When La2Zn15Ga2 in R-3m is calculated with r2SCAN meta-GGA, the lightness in the CIE L*a*b* color space is 87, the a* coordinate in CIELAB color space is -1, the b* coordinate in CIELAB colour space is -1 and the metric chroma C*ab is 2. We ran r2SCAN meta-GGA on TiNb6Rh in Cmmm and found that its lightness in the CIE L*a*b* color space is 84, its a* coordinate in CIELAB color space is -1, its b* coordinate in CIELAB colour space is 6 and its metric chroma C*ab is 6. When ZrNb2Al4 in I4/mmm is calculated with r2SCAN meta-GGA, the lightness in the CIE L*a*b* color space is 77, the a* coordinate in CIELAB color space is -2, the b* coordinate in CIELAB colour space is -1 and the metric chroma C*ab is 2. When La3PdAg3 in Imm2 is calculated with r2SCAN meta-GGA, the lightness in the CIE L*a*b* color space is 75, the a* coordinate in CIELAB color space is 0.00, the b* coordinate in CIELAB colour space is 5 and the metric chroma C*ab is 5. We ran r2SCAN meta-GGA on Nb5GaB2 in I4/mcm and found that its lightness in the CIE L*a*b* color space is 77, its a* coordinate in CIELAB color space is 1, its b* coordinate in CIELAB colour space is 3 and its metric chroma C*ab is 3. When K4Pa3SnO12 in Im-3m is calculated with r2SCAN meta-GGA, the lightness in the CIE L*a*b* color space is 35, the a* coordinate in CIELAB color space is -2, the b* coordinate in CIELAB colour space is -5 and the metric chroma C*ab is 5. We ran r2SCAN meta-GGA on Zr12TiIn3 in P4/mmm and found that its lightness in the CIE L*a*b* color space is 80, its a* coordinate in CIELAB color space is 1, its b* coordinate in CIELAB colour space is 3 and its metric chroma C*ab is 3. When Ca3Pt4Si2 in C2/m is calculated with r2SCAN meta-GGA, the lightness in the CIE L*a*b* color space is 79, the a* coordinate in CIELAB color space is 0.00, the b* coordinate in CIELAB colour space is 8 and the metric chroma C*ab is 8.